Calculated properties

Task: estimate the PBE0-D3(BJ)/SMD//B3LYP-D4 result for the aqueous cleavage of the Si-O bond of Si-OH at a corner of the cage Si4O6, whose other corners bear H (a cluster model of SiO2) by OH⁻ (explicit solvation by 3 further H2O, 1 mol dm⁻³ etchant, by an associative mechanism) (remark: this method missed its lab check).
Answer: ΔG‡(25 °C, largest rise from reactants or any earlier minimum) 63.8 kJ/mol and decadic logarithm of the Eyring–Polanyi rate per bond in s⁻¹ at 25 °C with etchant at 1 mol dm⁻³ 1.6

Task: estimate the r2SCAN-D4/SMD//B3LYP-D4 result for the aqueous cleavage of the Si-C bond of Si(OH)F2-CH3 (a cluster model of a low-k organosilicate) by water (helped by ethylenediamine) (3 further explicit waters, etchant at 1 mol/L, associative path) (remark: this method missed its lab check).
Answer: ΔG‡(25 °C, largest rise from reactants or any earlier minimum) 130.5 kJ/mol and decadic logarithm of the Eyring–Polanyi rate per bond in s⁻¹ at 25 °C with etchant at 1 mol dm⁻³ -10.1

Q: What does ωB97M-V/SMD//B3LYP-D4 give for the aqueous cleavage of the Si-O bond of Si(OH)3-OB(OH)3⁻ (a cluster model of borosilicate glass) by HF2⁻ with NH4⁺ (3 more waters included explicitly, 1 mol dm⁻³ etchant with its components already associated, proceeds associatively) (remark: this method missed its lab check)?
A: The ΔG‡(25 °C, largest rise from reactants or any earlier minimum) is 46.5 kJ/mol and the log10 of the Eyring rate constant per bond (s⁻¹) at 25 °C and 1 M preassociated etchant is 4.6.

Task: estimate the DLPNO-CCSD(T)/CBS//B3LYP-D4 plus ωB97M-V/SMD solvation result for water-induced Si–Si bond scission in the Si(SiH$_{3}$)F$_{2}$-SiH$_{3}$ cluster model of silicon in aqueous solution (neat H₂O, 4 added explicit H₂O, associative route other than the lowest-lying one located) (remark: this method missed its lab check).
Answer: ΔG‡(25 °C, largest rise from reactants or any earlier minimum) 98.8 kJ/mol

Q: What does r2SCAN-D4/SMD//B3LYP-D4 give for water-induced Si–Si bond scission in the Si(OH)$_{3}$-Si(SiH$_{3}$)$_{3}$ cluster model of silicon in aqueous solution (neat H₂O, 3 added explicit H₂O, associative route other than the lowest-lying one located) (remark: this method missed its lab check)?
A: The ΔG‡(25 °C, largest rise from reactants or any earlier minimum) is 68.8 kJ/mol.

Q: What does ωB97M-V/C-PCM//B3LYP-D4 give for Ge-O bond breaking by HF(aq) plus H$_{3}$O⁺(aq) in GeO$_{2}$ modeled as a GeF$_{3}$-OGe(OH)$_{3}$ cluster (3 more waters included explicitly, 1 mol dm⁻³ etchant with its components already associated, proceeds associatively, not by the lowest path found) (remark: this method missed its lab check; rough, as a constrained structure stands in for a saddle)?
A: The ΔG‡(25 °C, largest rise from reactants or any earlier minimum) is 48.5 kJ/mol.

Q: What does ωB97M-V/C-PCM//B3LYP-D4 give for the aqueous WO$_{2}$(OH)-OWO$_{2}$OH + H$_{3}$PO$_{4}$ reaction (W–O cleavage, WO$_{3}$ cluster model) (extra explicit waters: 2, etchant: 1 M, path: new group binds to the metal first) (remark: this method missed its lab check; the metal has fewer neighbors than in many solids, so may react far more easily than its film; the metal may hold too few waters; ωB97M-V's barriers on metals are below measured ones; forms with a further bridge, which can be much lower, were left out)?
A: The effective activation Gibbs energy at 25 °C (maximum rise above the lowest preceding minimum, reactants and off-path minima included) is 64.3 kJ/mol and the decadic logarithm of the Eyring–Polanyi rate per bond in s⁻¹ at 25 °C with etchant at 1 mol dm⁻³ is 1.5.

Task: estimate the LC-ωPBE-D3(BJ)/SMD//B3LYP-D4 result for aqueous etching of the Hf–O linkage of the cluster Hf(OH)$_{3}$-OTi(OH)$_{3}$, a model of doped or mixed HfO$_{2}$, by H$_{3}$PO$_{4}$ (+3 explicit H₂O, c(etchant) = 1 mol/L, metal first coordinates the entering group, alternative to the most favorable path found) (remark: this method missed its lab check; the metal has fewer neighbors than in many solids, so may react far more easily than its film; the metal may hold too few waters; ωB97M-V's barriers on metals are below measured ones; forms with a further bridge, which can be much lower, were left out).
Answer: ΔG‡(25 °C, largest rise from reactants or any earlier minimum) 68.8 kJ/mol